DFT results

α-quartz SiO2(0001) with 9.7 geminal silanols per nm², then modified (added HF: 0.7 per nm²), recoil ejection of H2O from the surface, kick along the outward normal to the group H2O as a whole, which has no covalent bonds to the surface and whose O lies 0.68 Å below the highest atom, 1.44 nm² cell at 0 K, one trajectory after a recoil of 0.7894 eV / r2SCAN molecular dynamics (remark: may be off, as the trajectory didn't conserve energy well) / net rise of the H2O over the first 17.8 fs: 0.51 angstrom / net rise of the H2O over the first 37.3 fs: 1.00 angstrom / net rise of the H2O over the first 61.3 fs: 1.52 angstrom / net rise of the H2O over the first 88.3 fs: 2.01 angstrom